Q: What does ωB97X-D3(BJ) give for gaseous CoCp(CO)(thf) (name: carbonyl(cyclopentadienyl)(tetrahydrofuran)cobalt) (remark: a ground state's spin is unsure)?
A: The net atomic charge of cobalt in the Hirshfeld scheme is 0.10 e, the net Hirshfeld charge on the C₅H₅ ligand is -0.22 e, the q_Hirshfeld(CO) is -0.07 e, the Hirshfeld fragment charge, THF is 0.19 e, the Hirshfeld spin density on Co is 1.87 and the Hirshfeld spin population on the Cp ligand is 0.16.

Task: estimate the ωB97X-D3(BJ) result for gaseous CoCp(SMe2) (name: (cyclopentadienyl)(dimethyl sulfide)cobalt).
Answer: net atomic charge of cobalt in the Hirshfeld scheme 0.03 e, net Hirshfeld charge on the C₅H₅ ligand -0.26 e, Hirshfeld charge on the SMe₂ ligand 0.23 e, Hirshfeld spin density on Co 1.85, Hirshfeld spin population on the Cp ligand 0.11 and Hirshfeld spin population on the dimethyl sulfide ligand 0.04